We ran r2SCAN+rVV10 on a single Ti adatom on Ta(110) under 3% of biaxial tension (remark: functionals disagree on its spin) and found that its closest Ta separation at the diffusion saddle point (lowest-barrier hop) is 2.60 Å, its adatom height at the transition state of the easiest hop, relative to the clean surface's outermost atom is 2.05 Å, its QTAIM (Bader) charge at the saddle point of the lowest-barrier hop is 0.51 e and its adatom spin moment magnitude (Hirshfeld) at the lowest-barrier hopping saddle point is 1.72 μ_B.